DFT results

Within DFT-r2SCAN, an O atom (bonded to 1 In and 1 Ga; to 2 In and 1 Ga without the defect; 1.59 Å from the defect) at interstitial H (charge -1; as a hydroxyl; nearest metals Zn at 2.4 Å, Zn at 2.4 Å, Ga at 2.6 Å, In at 2.9 Å and In at 3.5 Å) in InGaZnO4 (amorphous, low density, 5.24 g/cm³) (remark: not checked against measurements; a learned potential made the glass; it may ionize in a larger cell; metals trap two of the electrons, and in HSE06 such forms are almost never as stable as charge +1; without the cell's charged background, about 0.2 eV higher per unit of positive charge; with the core hole its sign may differ) is found to have an initial-state ΔBE(O 1s) vs. the O mean in the defect-free film of -0.94 eV and an initial-state chemical shift of the O 1s XPS binding energy from the same atom's defect-free value of -0.81 eV.

An O atom (bonded to 3 In and 1 Zn; to 2 In and 1 Zn without the defect; 2.62 Å from the defect) at an O vacancy holding two H (charge 0; as two H on metals; the missing O was bonded to 1 In and 2 Zn; nearest metals Zn at 2.2 Å, In at 2.2 Å, Zn at 2.4 Å, In at 2.9 Å and Zn at 3.2 Å) in non-crystalline In–Ga–Zn oxide with [In]:[Ga]:[Zn] = 2:1:3 was studied in DFT-r2SCAN (remark: not checked against measurements; a learned potential made the glass; with the core hole its sign may differ), where its initial-state ΔBE(O 1s) vs. the O mean in the defect-free film equals -0.07 eV and its initial-state chemical shift of the O 1s XPS binding energy from the same atom's defect-free value equals -0.25 eV.